Calculated properties

compound	space group	case	functional	remark	result
LaAlS2	Pmn21	-	HSE06	-	highest zone-centre vibration of the computed cell 419.2 cm⁻¹
HfSnSe3Te	P3m1	-	r²SCAN	doubtful: it includes the strain energy of another functional's geometry	formation energy -0.84 eV/atom
NbZn2Al3	P4/mmm	-	r2SCAN+SOC	-	formation energy -0.08 eV/atom
FrLi3S2	P-3m1	-2% biaxial strain in the (10-10) plane	LDA	-	calculated band gap 2.30 eV
HfZrRh2As2	P-4m2	-	PBEsol+U	-	lowest optical phonon at the zone centre (negative if imaginary) 128.7 cm⁻¹
KTl2AlF6	Fm-3m	-	PBEsol	-	formation energy -2.72 eV/atom
Rb2PdAgF6	Fm-3m	-	r²SCAN	-	lattice constant a 8.671 Å; density 5.086 g/cm³; mean distance to the nearest neighbour 2.283 Å
Cu2SnTe3	Imm2	biaxially strained by +1% in the (010) plane	HSE12s	doubtful	calculated band gap 0.32 eV